crystal & symmetry & case & functional & remark & result \\
\hline
Y8Ge5Te & #82 & - & rev-vdW-DF2 & - & density of states within about 0.4 eV of the Fermi energy 0.683 states/eV per atom \\
LaAgIn5 & #123 & La_Ag⁰, periodic cell with 28 atoms & r²SCAN+SOC & - & density of states within about 0.4 eV of the Fermi energy 0.479 states/eV per atom \\
Nb6MoRu & Pm-3 & Ta substituting for Nb, 1 in 24 & r2SCAN & - & density of states within about 0.4 eV of the Fermi energy 0.940 states/eV per atom \\
FePd3 & #194 & Mo_Fe, 1 out of 6 & r²SCAN+rVV10 & - & density of states within about 0.4 eV of the Fermi energy 0.689 states/eV per atom; spin polarization around the Fermi energy -38.92 %; net μ_spin per cell 21.93 μ_B; highest spin moment of any atom 3.633 μ_B \\
PdRuF6 & #148 & Os_Ru, 1 out of 4 & r²SCAN+rVV10 & doubtful: the cells may be in different spin or electronic states, so their differences needn't come from the stated change & density of states within about 0.4 eV of the Fermi energy 0.379 states/eV per atom; spin polarization around the Fermi energy -55.46 %; net μ_spin per cell 4.005 μ_B \\
YCu2Zn3 & #191 & - & WC & - & density of states within about 0.4 eV of the Fermi energy 0.458 states/eV per atom \\
TiIr2 & Fd-3m & - & PBEsol & - & density of states within about 0.4 eV of the Fermi energy 1.211 states/eV per atom \\
Ir4Zn3Si & #139 & Ir_Zn⁰ (14-fold site), periodic cell with 32 atoms & LDA & - & density of states within about 0.4 eV of the Fermi energy 0.361 states/eV per atom \\